compound & case & method & remark & quadrupole coupling C_Q of ¹⁷O [MHz] \\
\hline
a-InGaZnO4 (cooling rate 270 K/ps) & O atom (bonded to 2 In and 1 Zn; 2.28 Å from the defect) at an O vacancy holding one H (charge +1; as H on metal; the missing O was bonded to 1 In and 3 Zn; nearest metals Zn at 1.9 Å, Zn at 2.3 Å, In at 2.6 Å, Zn at 2.9 Å and Ga at 3.2 Å) & LAK on r2SCAN geometries & such values missed their lab check; a learned potential made the glass; includes a lasting rearrangement of the glass & 5.20 \\